h-boron nitride, N_B–Be_B complex, at the measured lattice, charge 0, spin 1/2, about Cs symmetry, nucleus: N with 1 N at 1.40 Å and 2 B at 1.46 to 1.51 Å, 1.4 Å from the atom with the most spin
functional: r2SCAN on HSE06 geometries
remark: in a test radical the isotropic part was over 25% off the all-electron value
isotropic hyperfine parameter A_iso of ¹⁴N: 1.45 MHz
axial part b of the ¹⁴N hyperfine interaction (A∥ = a_iso + 2b): 5.01 MHz

a free-standing (-111) film of 6 cation layers cut from monoclinic (P21/c) ZrO2, bare, doped with 1 La for Zr and 1 F for O per 44 Å² cell, dopants in the outermost cation layer
functional: one-shot HSE06 on r2SCAN+rVV10 orbitals and geometries
remark: not checked against measurements
solution energy of lanthanum for host + hexagonal La₂O₃ + HF → La-doped host + monoclinic ZrO₂ + H₂O: -2.330 eV per La

cadmium(II) sulfide (F4̄3m, no. 216), under uniaxial tension along [100], all other stress components relaxed
functional: r²SCAN
remark: on a k-mesh that may miss the band edges; past the first instability in r2SCAN
computed energy gap E_g at tensile strain ε = 55%: 0.00 eV
computed energy gap E_g at tensile strain ε = 57.5%: 0.00 eV

a-InGaO (In:Ga = 1:1), O atom (bonded to 3 In at 2.09 to 2.16 Å), quenched structure 5, no defects
functional: HSE06 on r2SCAN geometries
remark: such values missed their lab check; a learned potential made the glass
¹⁷O QCC (C_Q): 4.96 MHz

magnesia (Fm3̄m, no. 225), Pd_Mg, charge 0, spin 1, about Oh symmetry, nucleus: Mg with 6 O at 2.04 to 2.11 Å, 4.24 Å from the atom with the most spin, mean of 6 alike
functional: PBEsol on HSE06 geometries
²⁵Mg NQCC: -2.16 MHz
Voronoi spin population of the atom: 0.009 electrons

gas-phase protolysis Rh(EtCp)(cod) + HCl → Rh(cod)Cl + EtCpH, EtCpH: 1-ethylcyclopentadiene, cod: 1,5-cyclooctadiene
functional: ωB97M-V//ωB97X-D3(BJ)
remark: this method missed its lab check on transition metals' reaction enthalpies
H(products) − H(reactants) at 298 K: 83.9 kJ mol⁻¹
reaction free energy ΔG at 100 °C and 1 bar: 61.5 kJ mol⁻¹
reaction free energy ΔG at 200 °C and 1 bar: 55.4 kJ mol⁻¹
reaction free energy ΔG at 300 °C and 1 bar: 49.5 kJ mol⁻¹
reaction free energy ΔG at 400 °C and 1 bar: 43.6 kJ mol⁻¹

Ge(100)-(2×1) with every dimer capped by one OH and one H, the OH groups aligned on one side of the row, C atom (in C5H2F6O2; bonded to H and 2 C) of reacted hexafluoroacetylacetone (enol) (turned into C5H3F6O3 (with OH from the slab, on Ge)), θ = 0.78 nm⁻²
functional: PBEsol ΔSCF on r2SCAN+rVV10 geometries
remark: not checked against measurements; other products may be lower
C 1s core-level shift relative to C bonded to H and 2 C in gas-phase Hhfac: -2.32 eV

dissociation of adsorbed Ru(dmpd)2 into adsorbed Ru(CH₃C(CH₂)CHC(CH₂)CH₂)(dmpd) and adsorbed H on Ru(101̄5) carrying 5.9 preadsorbed CO per nm², 1.69 nm² cell, dmpd: 2,4-dimethylpentadienyl
functional: harmonic transition-state theory on rev-vdW-DF2
remark: this method missed its lab check on clean surfaces' barriers; may be too fast, as any rise to the separated fragments isn't counted
decadic logarithm of the forward rate coefficient in s⁻¹ at 200 °C: 10.4
decadic logarithm of the forward rate coefficient in s⁻¹ at 300 °C: 10.9
decadic logarithm of the forward rate coefficient in s⁻¹ at 400 °C: 11.2

amorphous InGaZn₄O₇ with an amorphous HfO₂ overlayer, O atom (bonded to 1 H at 0.97 Å and 2 Hf at 2.13 to 2.18 Å; bonded to the added H; 4.4 Å into the amorphous HfO2 from the interface) at an O vacancy with added H (charge +3; 5.1 Å into the amorphous HfO2 from the interface) in a stack
functional: PBEsol ΔSCF on HSE06 geometries
remark: atoms' shifts narrowly missed their lab check; one small model of the interface; includes a wider rearrangement of the stack; atoms move off their sites; the passivant doesn't stay bonded at the defect; the defect has rebonded away from its first site
O 1s chemical shift relative to the same atom in the absence of the defect: 2.30 eV
initial-state component of the O 1s CLS vs. the same atom in the defect-free cell: 1.45 eV
final-state relaxation contribution to the O 1s BE shift vs. the same atom with no defect: 0.85 eV

gaseous Mn(C2Me2)(CO), name: (2-butyne)(carbonyl)manganese
functional: ωB97M-V//ωB97X-D3(BJ)
remark: not checked against measurements; spin-contaminated
EA_ad: 1.02 eV

a-GaZnO (Ga:Zn = 1:2), O atom (neighbours Zn at 1.85 Å (which has 3 O), Ga at 1.87 Å (4 O), Ga at 1.91 Å (4 O); 1.99 Å from the defect) at an O vacancy (charge +2; the missing O was bonded to 1 Ga and 2 Zn; nearest metals Zn at 1.8 Å, Ga at 1.9 Å, Zn at 2.2 Å, Ga at 3.1 Å and Zn at 3.4 Å)
functional: r²SCAN
remark: not checked against measurements; a learned potential made the glass; includes a lasting rearrangement of the glass; without the cell's charged background, about 0.2 eV higher per unit of positive charge; with the core hole its sign may differ
O 1s binding energy shift in the initial-state approximation, relative to the O mean in the pristine film: 0.49 eV
O 1s binding energy shift without final-state effects, relative to the same atom in the absence of the defect: 1.06 eV

Mg-substituted polar orthorhombic HfO₂ with Mg on 3.12% of cation sites, having compensating vacancies on 1.56% and uncompensated vacancies on 3.12% of its O sites, fully relaxed (zero stress), one Hf₃₁MgO₆₁ SQS realization, single ferroelectric domain, Voigt axes 1 ∥ long lattice vector and 3 ∥ P counted from fluorite
functional: GGA-PBEsol
remark: not checked against measurements
stress-form piezoelectric constant (e33): -1.44 C m⁻²
stress-form piezoelectric constant (e31): -1.32 C m⁻²
stress-form piezoelectric constant (e32): -1.31 C m⁻²
stress-form piezoelectric constant (e15): -0.21 C m⁻²
stress-form piezoelectric constant (e24): 0.63 C m⁻²

(111) face of bare platinum, ordered monolayer of the alkyne C8H6 (R-C≡CH → RCC* + ½ H2, R = phenyl), 5 × 10¹⁴ molecules/cm², 2 per cell
functional: BEEF-vdW on rev-vdW-DF2 geometries
remark: not checked against measurements
work function of the bare surface: 5.91 eV

Ga₂O₃ with an amorphous structure, Ga atom (bonded to 4 O; 3.62 Å from the defect) at an O vacancy holding one H (charge +1; as H on metal; the missing O was bonded to 3 Ga; nearest metals Ga at 1.9 Å, Ga at 2.0 Å, Ga at 2.4 Å, Ga at 2.8 Å and Ga at 3.6 Å)
functional: HSE06 on r2SCAN geometries
remark: such values missed their lab check; a learned potential made the glass
C_Q(⁷¹Ga): 32.2 MHz

titanium (P6₃/mmc, no. 194), interstitial Ar diffusion, top of the in-plane migration barrier, (001) plane, 6-fold Ti-coordinated Ar, host Ti off-lattice
functional: r²SCAN
ħω of Ar (softer of two modes perpendicular to the path, fixed host): 12 meV
higher vibrational energy ħω of Ar perpendicular to the migration path (host atoms fixed): 45 meV

gas-phase reaction of Pt(CH₃)₂(cod) and SiH₂Cl₂ yielding PtH(CH₃)(cod) and SiHCl₂CH₃, cod: 1,5-cyclooctadiene
functional: transition-state theory with Eckart tunneling on ωB97M-V//ωB97X-D3(BJ)
remark: not checked against measurements; part of the path wasn't followed, so the barrier may be higher
log10 rate constant (cm3 molecule-1 s-1, 100 °C, high-P limit): -22.9
log10 rate constant (cm3 molecule-1 s-1, 200 °C, high-P limit): -21.5
log10 rate constant (cm3 molecule-1 s-1, 300 °C, high-P limit): -20.5
log10 rate constant (cm3 molecule-1 s-1, 400 °C, high-P limit): -19.8